Simulation summary

According to HSEsol, a sheet of matlockite-type PbFI (1 layer) has an ionization potential (IP) of 7.19 eV. According to r2SCAN, a (010)-oriented surface of Li$_{5}$NBr$_{2}$ (Immm) (12.0 Å film) has an ionization potential (IP) of 3.21 eV. At the MVS level, the (11-20) surface of CsMoTeO6 (P312) (10.7 Å film) shows an ionization potential (IP) of 7.50 eV. At the TM level, the (110) surface of antifluorite Rb2O (Fm-3m) (14.2 Å film) shows an ionization potential (IP) of 2.18 eV. At the TASK level, the (100) surface of KAuO2 (Cmcm) (10.8 Å film) shows an ionization potential (IP) of 3.57 eV. According to optB88-vdW, a sheet of Hf$_{2}$SnSe$_{6}$ (C2/m) (2 layers) has an ionization potential (IP) of 6.13 eV. According to HSE03, the (110) surface of Ni2Ge3O8 (C2/m) (14.6 Å film) has an ionization potential (IP) of 7.57 eV. According to r2SCAN, a (100)-oriented surface of Ga$_{2}$AlP$_{3}$ (C2) (5.8 Å film) has an ionization potential (IP) of 5.71 eV.